First-principles data

Y₂PtGa (P4/mmm) was studied in DFT (r2SCAN), where its width of the hyperbolic frequency range equals 0.00 eV and its absorptive part ε_2 of the interband dielectric function averaged from 800 to 2500 nm equals 42.

Within DFT (r2SCAN), MgNi₃B₂ (P6₄22) is found to have a width of the hyperbolic frequency range of 0.00 eV and an absorptive part ε_2 of the interband dielectric function averaged from 800 to 2500 nm of 42.

FePd₃ (P6₃/mmc) was studied in DFT (r2SCAN), where its width of the hyperbolic frequency range equals 0.00 eV and its absorptive part ε_2 of the interband dielectric function averaged from 800 to 2500 nm equals 40.

Within DFT (r2SCAN), Ba₂Mg₃Cd (P6₃/mmc) is found to have a width of the hyperbolic frequency range of 0.00 eV and an absorptive part ε_2 of the interband dielectric function averaged from 800 to 2500 nm of 40.

YCo3 (R-3m) was studied in DFT (r2SCAN), where its width of the hyperbolic frequency range equals 0.00 eV and its absorptive part ε_2 of the interband dielectric function averaged from 800 to 2500 nm equals 45.

Within DFT (r2SCAN), Ca₂YPt (P4mm) is found to have a width of the hyperbolic frequency range of 0.00 eV and an absorptive part ε_2 of the interband dielectric function averaged from 800 to 2500 nm of 29.

Within DFT (r2SCAN), YGa₃Al₂ (C2/c) is found to have a width of the hyperbolic frequency range of 0.00 eV and an absorptive part ε_2 of the interband dielectric function averaged from 800 to 2500 nm of 60.

LaAg₆Sn₆ (Immm) was studied in DFT (r2SCAN), where its width of the hyperbolic frequency range equals 0.00 eV and its absorptive part ε_2 of the interband dielectric function averaged from 800 to 2500 nm equals 50.